crystal, symmetry, method, energy of formation [eV/atom]
TiTaO4, Pnc2, GGA-PBEsol, -2.91